First-principles data

RPBE gives one Ti adatom on strained Mo(110) (εxx = εyy = +1.5%) (remark: not checked against measurements) a hopping diffusion barrier E_hop along the lowest-barrier direction of 0.327 eV.